First-principles data

Crystal & Space group & Case & Theory & Remark & Result & expt. \\
\hline
MnZrO3 & R3c & +1.5% biaxial strain in the (0001) plane, other dimensions held & HSE06 hybrid DFT & - & theoretical smallest direct gap 4.575 eV; largest spin moment on one atom 4.546 μB & - \\
cubic perovskite F$_3$KYb & - & - & r²SCAN+rVV10 & 4f levels left out & theoretical smallest direct gap 7.153 eV & - \\
Cd$_3$SeTe$_3$Zn & No. 160 & - & HSE06 hybrid DFT & - & theoretical smallest direct gap 0.988 eV & - \\
Al$_2$S$_3$ & No. 44 & - & AM05 & - & theoretical smallest direct gap 1.843 eV & Al2S3 (α, P61): band gap = 4.1 eV (300 K) \\
Cl$_6$GaLu & No. 5 & - & r2SCAN meta-GGA & - & theoretical smallest direct gap 4.205 eV & - \\
C$_9$H$_6$FeO$_8$ & No. 2 & at 1 GPa & r²SCAN+D3(BJ) & - & theoretical smallest direct gap 2.610 eV & - \\
Be$_3$CdS$_3$Se & No. 25 & - & HSE06 hybrid DFT & - & theoretical smallest direct gap 3.646 eV & - \\
CaIn2SiO6 & Cc & -1.2% biaxial strain in the (001) plane & r²SCAN0 & - & theoretical smallest direct gap 4.940 eV & - \\